## the reaction RhCl(PF3)2* + Al(CH3)2* → Al(CH3)2Cl* + Rh(PF3)2* on Rh(211)
rev-vdW-DF2 results
remark: this method missed its lab check; a bond is so stretched that an adsorbate may be little more than its pieces; the barrier may be far too high, as the path may not begin at the reactant's lowest pose; only an estimate, as no saddle converged
activation energy relative to the separately adsorbed reactants: 0.88 eV

## the reaction Ru(dmbd)(CO)3* + O* → Ru(CO)3* + CH3C(CH2)C(CH2)(CH3)O* on Ru(0001) precovered with 5.0 O per nm², 1.59 nm² cell, dmbd: 2,3-dimethylbutadiene
optB88-vdW//rev-vdW-DF2 results
remark: the same calculation in rev-vdW-DF2 missed its lab check on clean surfaces' barriers; only an estimate, as no saddle converged
activation energy relative to the separately adsorbed reactants: 3.18 eV

## reaction CHCC(C)CHCHC* + O* → CCHCHC(C)CC* + OH* on the Ir(211) surface
r²SCAN+rVV10//rev-vdW-DF2 results
remark: the same calculation in rev-vdW-DF2 missed its lab check
activation energy relative to the separately adsorbed reactants: 1.60 eV

## the reaction cyclo[C(CC)CHCHCHCHCH]* + O* → cyclo[C(CC)CCHCHCHCH]* + OH* on Mo(111)
rev-vdW-DF2 results
remark: this method missed its lab check
activation energy relative to the separately adsorbed reactants: 1.20 eV

## reaction RuCp2* + H* → Ru(Cp)* + CpH* on Al-terminated RuAl(100)
r²SCAN+rVV10//rev-vdW-DF2 results
remark: the same calculation in rev-vdW-DF2 missed its lab check; the path may rise further; only an estimate, as no saddle converged
activation energy relative to the separately adsorbed reactants: 1.78 eV

## reaction 2 NH2* → NH3* + NH* on Mo/N-terminated β-Mo2N(001)
RPBE//rev-vdW-DF2 results
remark: the barrier may be too low, as DFT didn't follow the whole path
activation energy relative to the separately adsorbed reactants: 0.65 eV

## reaction Al(C2H5)3Cl* + ScCp2* → Sc(C2H5)Cp2* + Al(C2H5)2Cl* on Al/Sc-terminated Al3Sc(111)
rev-vdW-DF2 results
remark: this method missed its lab check; close to its periodic image, so may depend on the cell's size; only an estimate, as no saddle converged
activation energy relative to the separately adsorbed reactants: 0.64 eV

## the reaction NH3* + F* → NH2* + HF* on Al-terminated γ-TiAl(110)
rev-vdW-DF2 results
remark: this method missed its lab check; a lower minimum lies just before the saddle
activation energy relative to the separately adsorbed reactants: 1.54 eV

## WCl$_5$* + H* → WCl$_4$* + HCl* on Si-terminated tetragonal WSi$_2$(112)
rev-vdW-DF2 results
remark: this method missed its lab check; close to its periodic image, so may depend on the cell's size; only an estimate, as no saddle converged; a reactant or product has no intact minimum
activation energy relative to the separately adsorbed reactants: 2.02 eV

## reaction Al(N(CH3)2)* + H* → Al* + HN(CH3)2* on Al-terminated Al3Ti(110)
r²SCAN+rVV10//rev-vdW-DF2 results
remark: the same calculation in rev-vdW-DF2 missed its lab check; the saddle is only one stage's, and another may be higher; a lower minimum lies just before the saddle; DFT didn't follow the whole path
activation energy relative to the separately adsorbed reactants: 1.29 eV

## reaction CH$_3$C(O)CH$_2$O* + O* → CH$_2$C(O)CH$_2$O* + OH* on the Cu(111) surface
r²SCAN+rVV10//rev-vdW-DF2 results
remark: the same calculation in rev-vdW-DF2 missed its lab check
activation energy relative to the separately adsorbed reactants: 0.36 eV

## the reaction CHCHCHCHC* + O* → CHCCHCHC* + OH* on W(110)
RPBE//rev-vdW-DF2 results
activation energy relative to the separately adsorbed reactants: 1.63 eV

## reaction CHCHCHCHCO* + O* → CCHCHCHCO* + OH* on the Co(0001) surface
r²SCAN+rVV10//rev-vdW-DF2 results
remark: the same calculation in rev-vdW-DF2 missed its lab check
activation energy relative to the separately adsorbed reactants: 1.06 eV